First-principles data

| crystal | functional | remark | energy of dissociation at 0 K [eV] |
|---|---|---|---|
| gas-phase dissociation HfF4(NH3)⁺ (in loosely held pieces) → HfF3(NH3)⁺ + F | ωB97M-V//ωB97X-D3(BJ) | not checked against measurements | 2.32 |